Computed values

## a-InGaZnO (In:Ga:Zn = 2:1:2), In atom (neighbours O at 2.04, 2.09, 2.09 and 2.10 Å; nearest metal Zn at 3.18 Å), pristine, quenched model 5
r2SCAN ΔSCF results
remark: not checked against measurements; a learned potential made the glass
In 3d chemical shift in binding energy, referenced to the average of all In sites in the defect-free film: 0.46 eV

## InGaZnO₄ in the amorphous state, In atom (neighbours O at 2.12, 2.13, 2.14, 2.16, 2.19 and 2.24 Å; nearest metal Zn at 3.05 Å; 2.8 Å from the defect) at interstitial H (charge +1; as a hydroxyl; nearest metals Ga at 2.3 Å, In at 2.5 Å, Zn at 2.5 Å, In at 2.8 Å and In at 3.4 Å)
r2SCAN ΔSCF results
remark: not checked against measurements; a learned potential made the glass; includes a lasting rearrangement of the glass; without the cell's charged background, about 0.2 eV higher per unit of positive charge
In 3d chemical shift in binding energy, referenced to the average of all In sites in the defect-free film: -0.62 eV

## a-InGaZnO (In:Ga:Zn = 3:1:1), In atom (neighbours O at 2.11, 2.15, 2.18, 2.21 and 2.36 Å; H at 1.84 Å; nearest metal Ga at 3.14 Å; 1.84 Å from the defect) at an O vacancy with one H 3.6 Å away (charge -1; as H on metal; the missing O was bonded to 3 In; the metals nearest to the vacant site are Ga at 1.7 Å, In at 1.7 Å, In at 2.3 Å, In at 3.1 Å and In at 3.1 Å)
LAK ΔSCF on r2SCAN geometries results
remark: not checked against measurements; a learned potential made the glass; it may ionize in a larger cell; metals trap two of the electrons, and in HSE06 such forms are almost never as stable as charge +1; without the cell's charged background, about 0.2 eV higher per unit of positive charge
In 3d chemical shift in binding energy, referenced to the average of all In sites in the defect-free film: -0.07 eV

## In₂O₃ in the amorphous state, In atom (neighbours O at 2.16, 2.19, 2.21, 2.24 and 2.36 Å; H at 1.94 Å; nearest metal In at 2.96 Å; 1.94 Å from the defect) at interstitial H (charge -1; as H on metal; nearest metals In at 1.9 Å, In at 2.1 Å, In at 2.9 Å, In at 3.3 Å and In at 3.4 Å)
LAK ΔSCF on r2SCAN geometries results
remark: not checked against measurements; a learned potential made the glass; usually not the lowest form at this charge; without the cell's charged background, about 0.2 eV higher per unit of positive charge
In 3d chemical shift in binding energy, referenced to the average of all In sites in the defect-free film: -0.02 eV

## amorphous In-Zn oxide (In:Zn = 2:1), In atom (with a share of the trapped electrons; neighbours O at 2.14, 2.18, 2.21 and 2.33 Å; nearest metal In at 2.94 Å; 1.91 Å from the defect) at an O vacancy (charge 0; the missing O was bonded to 2 In and 1 Zn; nearest metals In at 1.5 Å, In at 1.9 Å, Zn at 2.1 Å, Zn at 3.6 Å and In at 3.6 Å)
r2SCAN ΔSCF results
remark: not checked against measurements; a learned potential made the glass; includes a lasting rearrangement of the glass
In 3d chemical shift in binding energy, referenced to the average of all In sites in the defect-free film: -0.47 eV

## a-InGaZnO (In:Ga:Zn = 1:3:2), In atom (with a share of the trapped electrons; neighbours O at 2.07, 2.19 and 2.20 Å; nearest metal Ga at 2.54 Å; 2.72 Å from the defect) at interstitial H (charge -1; as a hydroxyl; nearest metals Ga at 2.4 Å, Ga at 2.7 Å, Ga at 2.7 Å, In at 2.7 Å and In at 2.8 Å)
LAK ΔSCF on r2SCAN geometries results
remark: not checked against measurements; a learned potential made the glass; metals trap two of the electrons, and in HSE06 such forms are almost never as stable as charge +1; without the cell's charged background, about 0.2 eV higher per unit of positive charge
In 3d chemical shift in binding energy, referenced to the average of all In sites in the defect-free film: -0.11 eV

## a-InGaZnO (In:Ga:Zn = 2:1:3), In atom (neighbours O at 2.10, 2.11, 2.15, 2.27 and 2.41 Å; H at 1.90 Å; nearest metal In at 3.17 Å; 1.9 Å from the defect) at an O vacancy holding one H (charge -1; as H on metal; the missing O was bonded to 2 In and 2 Zn; nearest metals In at 2.2 Å, In at 2.3 Å, Zn at 2.4 Å, Ga at 2.9 Å and Zn at 3.0 Å)
LAK ΔSCF on r2SCAN geometries results
remark: not checked against measurements; a learned potential made the glass; it may ionize in a larger cell; metals trap two of the electrons, and in HSE06 such forms are almost never as stable as charge +1; without the cell's charged background, about 0.2 eV higher per unit of positive charge
In 3d chemical shift in binding energy, referenced to the average of all In sites in the defect-free film: -0.35 eV

## a-InGaZnO (In:Ga:Zn = 1:1:2), In atom (with a share of the trapped electrons; neighbours O at 2.15, 2.24, 2.25 and 2.37 Å; nearest metal Ga at 2.76 Å; 2.87 Å from the defect) at interstitial H (charge -1; as a hydroxyl; nearest metals Zn at 2.4 Å, In at 2.6 Å, In at 2.7 Å, Ga at 2.9 Å and Zn at 2.9 Å)
LAK ΔSCF on r2SCAN geometries results
remark: not checked against measurements; a learned potential made the glass; it may ionize in a larger cell; metals trap two of the electrons, and in HSE06 such forms are almost never as stable as charge +1; includes a lasting rearrangement of the glass; without the cell's charged background, about 0.2 eV higher per unit of positive charge
In 3d chemical shift in binding energy, referenced to the average of all In sites in the defect-free film: -0.43 eV